compound & space group & method & remark & result \\
\hline
LiRhSe2 & R-3m & PET-OMAD-S (machine-learned potential) & - & elastic constant C44 17.68 GPa; Poisson's ratio (Voigt–Reuss–Hill average) 0.324; aggregate compressional wave velocity VP 3.894 km/s; transverse wave speed cT in a polycrystalline solid 1.988 km/s; Debye temperature from elastic wave velocities 254.5 K \\
cubic antiperovskite Mn3CuN & - & r2SCAN+rVV10 & not the ground state & atomic volume 12.1 A^3/atom \\